TaCuBa2O6 (space group Fm-3m, #225) was studied in r2SCAN+U with independent particles and r2SCAN+U's gap, where absorption reaches 1 per μm (remark: by direct transitions alone, 0.14 eV above the indirect gap), where its photon energy at which the absorption coefficient reaches 1 μm⁻¹ equals 1.04 eV.

Mo2WO6 (space group P-31m, #162) was studied in r2SCAN+U with independent particles and r2SCAN+U's gap, where absorption reaches 1 per μm (remark: by direct transitions alone, 0.16 eV above the indirect gap), where its photon energy at which the absorption coefficient reaches 1 μm⁻¹ equals 2.03 eV.

Within r2SCAN+U with independent particles and r2SCAN+U's gap, where absorption reaches 1 per μm, V10SrO15 (space group Cmce, #64) (remark: by direct transitions alone, 0.05 eV above the indirect gap) is found to have a photon energy at which the absorption coefficient reaches 1 μm⁻¹ of 0.89 eV.

AlIn2CuLi2Te6 (space group I-42d, #122) (gap: HSE06, wavelength: 248, thickness: 500) was studied in r2SCAN with independent particles and HSE06's gap, where absorption reaches 1 per μm, where its photon energy at which the absorption coefficient reaches 1 μm⁻¹ equals 2.11 eV.

Within an independent-particle absorption spectrum (r2SCAN, shifted to HSE06's gap), CdSc2O4 (space group Pnma) (remark: by direct transitions alone, 0.16 eV above the indirect gap) is found to have a photon energy at which the absorption coefficient reaches 1 μm⁻¹ of 4.92 eV.

Cs11BaYZr5As12 (space group P1) was studied in an independent-particle absorption spectrum (r2SCAN, shifted to HSE06's gap), where its photon energy at which the absorption coefficient reaches 1 μm⁻¹ equals 1.31 eV, its long-wavelength birefringence in the independent-particle approximation equals 0.586, its polarization-dependent absorption edge shift equals 0.50 eV, its ion-clamped dielectric constant within the independent-particle approximation (IPA) equals 6.47, its theoretical maximum solar cell efficiency for a film 100 nm thick equals 23.9 % and its calculated energy of the absorption threshold above the fundamental gap equals 0.11 eV.

GaSe (space group P-3m1, #164) was studied in r2SCAN with independent particles and HSE06's gap, where absorption reaches 1 per μm, where its photon energy at which the absorption coefficient reaches 1 μm⁻¹ equals 1.77 eV.

Within r2SCAN+rVV10 with independent particles and HSE06's gap, where absorption reaches 1 per μm, Cu2Rb2SeS (space group P-6m2, #187) is found to have a photon energy at which the absorption coefficient reaches 1 μm⁻¹ of 1.25 eV.

Cu3TaMg2As4 (space group P-42m, #111) (gap: HSE06, wavelength: 589, thickness: 500) was studied in r2SCAN with independent particles and HSE06's gap, where absorption reaches 1 per μm (remark: by direct transitions alone, 0.74 eV above the indirect gap), where its photon energy at which the absorption coefficient reaches 1 μm⁻¹ equals 2.05 eV.

CuSbTeSe (space group P21/m) was studied in r2SCAN with independent particles and HSE06's gap, where absorption reaches 1 per μm (remark: by direct transitions alone, 0.23 eV above the indirect gap), where its photon energy at which the absorption coefficient reaches 1 μm⁻¹ equals 1.17 eV.

Within an independent-particle absorption spectrum (r2SCAN+rVV10, shifted to HSE06's gap), Al3CsTe5 (space group P2_1/c, #14) (remark: by direct transitions alone, 0.32 eV above the indirect gap) is found to have a photon energy at which the absorption coefficient reaches 1 μm⁻¹ of 3.04 eV.

HgAg2SiSe3S (space group Cm, #8) was studied in r2SCAN+rVV10 with independent particles and HSE06's gap, where absorption reaches 1 per μm (remark: by direct transitions alone, 0.14 eV above the indirect gap), where its photon energy at which the absorption coefficient reaches 1 μm⁻¹ equals 1.36 eV.

La3IrO7 (space group Cmcm) was studied in an independent-particle absorption spectrum (r2SCAN, shifted to HSE06's gap), where its photon energy at which the absorption coefficient reaches 1 μm⁻¹ equals 1.40 eV, its long-wavelength birefringence in the independent-particle approximation equals 0.116, its static refractive index in the independent-particle approximation equals 2.38, its ion-clamped dielectric constant within the independent-particle approximation (IPA) equals 5.67, its theoretical maximum solar cell efficiency for a film 50 nm thick equals 10.2 % and its calculated energy of the absorption threshold above the fundamental gap equals 0.02 eV.

Within r2SCAN with independent particles and HSE06's gap, where absorption reaches 1 per μm, AlBO3 (space group P21/c) (gap: HSE06, wavelength: 455, thickness: 500) (remark: 0.62 eV above the gap) is found to have a photon energy at which the absorption coefficient reaches 1 μm⁻¹ of 8.94 eV.

Within r2SCAN+rVV10 with independent particles and HSE06's gap, where absorption reaches 1 per μm, K8Pr6Se3S12 (space group P2) (remark: by direct transitions alone, 0.28 eV above the indirect gap) is found to have a photon energy at which the absorption coefficient reaches 1 μm⁻¹ of 1.92 eV.

Within r2SCAN+rVV10 with independent particles and G0W0's gap, where absorption reaches 1 per μm, GaLiAs4 (space group F222, #22) (remark: by direct transitions alone, 0.24 eV above the indirect gap) is found to have a photon energy at which the absorption coefficient reaches 1 μm⁻¹ of 2.15 eV.